Simulation summary

W2Ir3Zn [P4/mmm, no. 123]
functional: PET-OMat-S (machine-learned potential)
elastic stiffness constant C44: 152.3 GPa
Voigt-Reuss-Hill Poisson ratio ν_VRH: 0.276
longitudinal sound velocity vl (polycrystalline): 4.883 km/s
S-wave velocity of the polycrystalline material: 2.717 km/s
ΘD (elastic): 366.4 K

Ag2LiAsTe4 [I-4, no. 82]
functional: PET-OMAD-S (machine-learned potential)
elastic stiffness constant C44: 10.09 GPa
frequency of the highest optical mode at Γ in the computed cell: 351.2 cm⁻¹
Voigt-Reuss-Hill Poisson ratio ν_VRH: 0.388
longitudinal sound velocity vl (polycrystalline): 2.858 km/s
S-wave velocity of the polycrystalline material: 1.221 km/s
ΘD (elastic): 132.3 K

CsRhSe2 [R3m, no. 160]
functional: PET-OMAD-S (machine-learned potential)
elastic stiffness constant C44: 24.62 GPa
Voigt-Reuss-Hill Poisson ratio ν_VRH: 0.301
longitudinal sound velocity vl (polycrystalline): 3.755 km/s
S-wave velocity of the polycrystalline material: 2.004 km/s
ΘD (elastic): 229.5 K

MgGeN2 [R3m, no. 160]
functional: PET-MAD-S 1.6 (machine-learned potential)
elastic stiffness constant C44: 64.62 GPa
Voigt-Reuss-Hill Poisson ratio ν_VRH: 0.250
longitudinal sound velocity vl (polycrystalline): 7.497 km/s
S-wave velocity of the polycrystalline material: 4.328 km/s
ΘD (elastic): 626.0 K